Fr3MnH5 (I4/mcm, #140)
functional: r2SCAN+rVV10
Mn 3d orbital occupancy per atom: 5.3
Mn 3d-band center vs. VBM (occupied states): -2.71 eV
H 1s orbital occupancy per atom: 1.6
H 1s-band center vs. VBM (occupied states): -2.16 eV

PbEu(OH)2Br2 (Cm)
functional: r2SCAN meta-GGA
Eu 4f orbital occupancy per atom: 7.0
Eu 4f-band center vs. VBM (occupied states): -0.11 eV
O 2p orbital occupancy per atom: 4.9
O 2p-band center vs. VBM (occupied states): -6.51 eV
H 1s orbital occupancy per atom: 0.3
H 1s-band center vs. VBM (occupied states): -8.96 eV

La5O2NS4 (C2/m, #12)
functional: r2SCAN meta-GGA
La 5d orbital occupancy per atom: 1.5
La 5d-band center vs. VBM (occupied states): -2.84 eV
La 4f orbital occupancy per atom: 0.2
La 4f-band center vs. VBM (occupied states): -1.84 eV
O 2p orbital occupancy per atom: 4.7
O 2p-band center vs. VBM (occupied states): -3.03 eV

Sr2RhAg (P2_1/m, #11)
functional: r2SCAN meta-GGA
Rh 4d orbital occupancy per atom: 9.0
normalized first moment of the occupied Rh 4d projected density of states about E_F: -1.15 eV
Ag 4d orbital occupancy per atom: 9.9
normalized first moment of the occupied Ag 4d projected density of states about E_F: -4.83 eV

C7H5BrO2 (P2_1/c, #14)
functional: r2SCAN+rVV10
C 2p orbital occupancy per atom: 2.7
C 2p-band center vs. VBM (occupied states): -5.20 eV
H 1s orbital occupancy per atom: 0.6
H 1s-band center vs. VBM (occupied states): -6.43 eV
O 2p orbital occupancy per atom: 4.6
O 2p-band center vs. VBM (occupied states): -4.45 eV

Y2Ga3Si2 (C2/m, #12)
functional: r2SCAN meta-GGA
Si 3p orbital occupancy per atom: 2.8
normalized first moment of the occupied Si 3p projected density of states about E_F: -3.62 eV

C32H30N4O4 (P-1, #2)
functional: r2SCAN+rVV10
N 2p orbital occupancy per atom: 3.6
N 2p-band center vs. VBM (occupied states): -3.63 eV

Sc8As3PSe3 (R-3m)
functional: r2SCAN meta-GGA
P 3p orbital occupancy per atom: 4.1
normalized first moment of the occupied P 3p projected density of states about E_F: -3.54 eV
Se 4p orbital occupancy per atom: 4.8
normalized first moment of the occupied Se 4p projected density of states about E_F: -4.89 eV

Gd5Si3C (P63/mcm)
functional: r2SCAN meta-GGA
Gd 5d orbital occupancy per atom: 2.0
Gd 4f orbital occupancy per atom: 7.0
normalized first moment of the occupied Gd 4f projected density of states about E_F: -4.77 eV
Si 3p orbital occupancy per atom: 3.1
normalized first moment of the occupied Si 3p projected density of states about E_F: -1.57 eV
C 2p orbital occupancy per atom: 3.2

C12H12Br2N2Zn (P-1, #2)
functional: r2SCAN+rVV10
N 2p orbital occupancy per atom: 3.7
N 2p-band center vs. VBM (occupied states): -4.38 eV
H 1s orbital occupancy per atom: 0.7
H 1s-band center vs. VBM (occupied states): -5.29 eV
Zn 3d orbital occupancy per atom: 10
Zn 3d-band center vs. VBM (occupied states): -4.72 eV

Ca2GaAlO5 (Cmc2_1, #36)
functional: r2SCAN meta-GGA
Ga 4s orbital occupancy per atom: 0.6
Ga 4s-band center vs. VBM (occupied states): -5.48 eV
Ga 4p orbital occupancy per atom: 0.8
Ga 4p-band center vs. VBM (occupied states): -3.20 eV
Al 3p orbital occupancy per atom: 0.7
Al 3p-band center vs. VBM (occupied states): -3.52 eV

Ag2PbInF8 (P-1, #2)
functional: r2SCAN meta-GGA
Ag 4d orbital occupancy per atom: 9.6
Ag 4d-band center vs. VBM (occupied states): -1.68 eV
Pb 6s orbital occupancy per atom: 1.9
Pb 6s-band center vs. VBM (occupied states): -4.97 eV
Pb 6p orbital occupancy per atom: 0.6
Pb 6p-band center vs. VBM (occupied states): -4.14 eV

La2NiO4 (Cmce, #64)
functional: r2SCAN+U
O 2p orbital occupancy per atom: 4.9
O 2p-band center vs. VBM (occupied states): -2.82 eV

NaCaBiO3 (C2/c, #15)
functional: r2SCAN meta-GGA
Bi 6s orbital occupancy per atom: 1.8
Bi 6s-band center vs. VBM (occupied states): -8.91 eV
Bi 6p orbital occupancy per atom: 1.4
Bi 6p-band center vs. VBM (occupied states): -4.15 eV
O 2p orbital occupancy per atom: 5.2
O 2p-band center vs. VBM (occupied states): -2.64 eV

RbKGeSe2S (C2/m, #12)
functional: r2SCAN+rVV10
Ge 4p orbital occupancy per atom: 2.2
Se 4p orbital occupancy per atom: 4.9
Se 4p-band center vs. VBM (occupied states): -1.05 eV
S 3p orbital occupancy per atom: 4.7
S 3p-band center vs. VBM (occupied states): -2.41 eV

SrCaCdBi2 (Cmc2_1, #36)
functional: r2SCAN+rVV10
Cd 4d orbital occupancy per atom: 10
Cd 4d-band center vs. VBM (occupied states): -9.12 eV
Bi 6s orbital occupancy per atom: 1.8
Bi 6s-band center vs. VBM (occupied states): -10.70 eV
Bi 6p orbital occupancy per atom: 4.7
Bi 6p-band center vs. VBM (occupied states): -1.90 eV

Rb2ZrAs2S6 (P-3, #147)
functional: r2SCAN+rVV10
Rb 4p orbital occupancy per atom: 6.0
Rb 4p-band center vs. VBM (occupied states): -10.05 eV
Zr 4d orbital occupancy per atom: 2.5
As 4s orbital occupancy per atom: 1.8
As 4s-band center vs. VBM (occupied states): -10.02 eV
As 4p orbital occupancy per atom: 2.8

YbHgO2 (R-3m, #166)
functional: r2SCAN meta-GGA
Yb 5d orbital occupancy per atom: 1.3
normalized first moment of the occupied Yb 5d projected density of states about E_F: -4.31 eV
Yb 4f orbital occupancy per atom: 13.2
normalized first moment of the occupied Yb 4f projected density of states about E_F: -1.70 eV
Hg 5d orbital occupancy per atom: 9.9
normalized first moment of the occupied Hg 5d projected density of states about E_F: -7.19 eV

Na8Si7O18 (R-3m, #166)
functional: r2SCAN meta-GGA
Si 3p orbital occupancy per atom: 1.0
Si 3p-band center vs. VBM (occupied states): -4.60 eV
O 2p orbital occupancy per atom: 5.2
O 2p-band center vs. VBM (occupied states): -2.50 eV

SrSnGe2S6 (C2/c, #15)
functional: r2SCAN+rVV10
S 3p orbital occupancy per atom: 4.7
S 3p-band center vs. VBM (occupied states): -2.42 eV

AgAu6Ga (P4/mmm, #123)
functional: r2SCAN meta-GGA
Ga 4p orbital occupancy per atom: 2.4
normalized first moment of the occupied Ga 4p projected density of states about E_F: -4.44 eV

SrAg2ScF8 (P-1, #2)
functional: r2SCAN meta-GGA
Ag 4d orbital occupancy per atom: 9.6
Ag 4d-band center vs. VBM (occupied states): -1.56 eV
Sc 3d orbital occupancy per atom: 1.0
Sc 3d-band center vs. VBM (occupied states): -4.14 eV
F 2p orbital occupancy per atom: 5.7
F 2p-band center vs. VBM (occupied states): -3.46 eV

ScZrCo (Cm, #8)
functional: r2SCAN meta-GGA
Sc 3d orbital occupancy per atom: 1.9
normalized first moment of the occupied Sc 3d projected density of states about E_F: -1.56 eV
Zr 4d orbital occupancy per atom: 3.2
normalized first moment of the occupied Zr 4d projected density of states about E_F: -1.77 eV
Co 3d orbital occupancy per atom: 7.9
normalized first moment of the occupied Co 3d projected density of states about E_F: -2.08 eV

Co3Ni4Pt2 (C2/m, #12)
functional: r2SCAN meta-GGA
Co 3d orbital occupancy per atom: 7.7
normalized first moment of the occupied Co 3d projected density of states about E_F: -2.78 eV
Ni 3d orbital occupancy per atom: 8.8
normalized first moment of the occupied Ni 3d projected density of states about E_F: -2.28 eV
Pt 5d orbital occupancy per atom: 9.0
normalized first moment of the occupied Pt 5d projected density of states about E_F: -4.15 eV

MnNi2Pt (P4/mmm, #123)
functional: r2SCAN meta-GGA
Mn 3d orbital occupancy per atom: 5.6
normalized first moment of the occupied Mn 3d projected density of states about E_F: -2.59 eV
Ni 3d orbital occupancy per atom: 8.8
normalized first moment of the occupied Ni 3d projected density of states about E_F: -1.92 eV
Pt 5d orbital occupancy per atom: 9.1
normalized first moment of the occupied Pt 5d projected density of states about E_F: -3.74 eV

La2IrPt3Sn4 (P-4m2, #115)
functional: r2SCAN meta-GGA
La 5d orbital occupancy per atom: 2.1
normalized first moment of the occupied La 5d projected density of states about E_F: -2.53 eV
La 4f orbital occupancy per atom: 0.2
normalized first moment of the occupied La 4f projected density of states about E_F: -1.91 eV
Ir 5d orbital occupancy per atom: 8.2
normalized first moment of the occupied Ir 5d projected density of states about E_F: -2.54 eV

PbIn2PaCl8 (P2/m, #10)
functional: r2SCAN+rVV10
Pb 6s orbital occupancy per atom: 2.0
Pb 6s-band center vs. VBM (occupied states): -8.15 eV
Pb 6p orbital occupancy per atom: 1.1
In 5s orbital occupancy per atom: 1.9
In 5s-band center vs. VBM (occupied states): -2.94 eV
In 5p orbital occupancy per atom: 0.7

Zr2CoIrSb2 (Pm, #6)
functional: r2SCAN meta-GGA
Sb 5s orbital occupancy per atom: 1.5
Sb 5s-band center vs. VBM (occupied states): -10.06 eV
Sb 5p orbital occupancy per atom: 3.6
Sb 5p-band center vs. VBM (occupied states): -3.47 eV

Rb2PdF6 (P6_3mc, #186)
functional: r2SCAN meta-GGA
Rb 4p orbital occupancy per atom: 6.0
Rb 4p-band center vs. VBM (occupied states): -7.32 eV
Pd 4d orbital occupancy per atom: 7.6
Pd 4d-band center vs. VBM (occupied states): -3.13 eV
F 2p orbital occupancy per atom: 5.6
F 2p-band center vs. VBM (occupied states): -2.28 eV

Ca2Zn4Ga3Si (P-4m2, #115)
functional: r2SCAN meta-GGA
Zn 3d orbital occupancy per atom: 9.9
normalized first moment of the occupied Zn 3d projected density of states about E_F: -7.58 eV
Ga 4s orbital occupancy per atom: 1.5
normalized first moment of the occupied Ga 4s projected density of states about E_F: -6.44 eV
Ga 4p orbital occupancy per atom: 3.2
normalized first moment of the occupied Ga 4p projected density of states about E_F: -2.63 eV

Ti4In3Ga (P4/mmm, #123)
functional: r2SCAN meta-GGA
Ti 3d orbital occupancy per atom: 2.9
normalized first moment of the occupied Ti 3d projected density of states about E_F: -1.37 eV
In 5s orbital occupancy per atom: 1.1
normalized first moment of the occupied In 5s projected density of states about E_F: -6.39 eV
In 5p orbital occupancy per atom: 2.5
normalized first moment of the occupied In 5p projected density of states about E_F: -3.24 eV

Sc4MoSi3 (I4/mcm)
functional: r2SCAN meta-GGA
Sc 3d orbital occupancy per atom: 1.9
normalized first moment of the occupied Sc 3d projected density of states about E_F: -1.85 eV
Mo 4d orbital occupancy per atom: 5.4
normalized first moment of the occupied Mo 4d projected density of states about E_F: -2.18 eV
Si 3p orbital occupancy per atom: 3.2
normalized first moment of the occupied Si 3p projected density of states about E_F: -2.82 eV